## orthorhombic LiWO3 [Pnma, #62]
r2SCAN+U results
formation energy: -2.21 eV/atom

## orthorhombic MoPt3P5 [Pca21, #29]
r2SCAN+rVV10 results
V/N: 15.5 Å^3/atom